Simulation summary

ωB97M-V//r2SCAN+rVV10 predicts that HfCl4 adsorbed on a full inhibitor layer of butyl(dimethylamino)dimethylsilane (bound by SiMe2(nBu)(NMe2) + H* → SiC6H15* + C2H7N; 2.5 per nm²) on OH-terminated amorphous HfO2 (6.7 OH nm⁻²) (1.19 nm² cell) (remark: not checked against measurements; one patch of a glass that a learned potential made) has a molecular adsorption energy (negative if bound) of -0.55 eV.
r2SCAN+rVV10 predicts that dicobalt hexacarbonyl tert-butylacetylene adsorbed on a full inhibitor layer of aniline (bound by aniline → C6H6N* + ½ H2; 4.5 per nm²), less one molecule per cell, on pristine (100) surface of TiN (1.78 nm² cell) (remark: not checked against measurements) has a molecular adsorption energy (negative if bound) of -0.86 eV.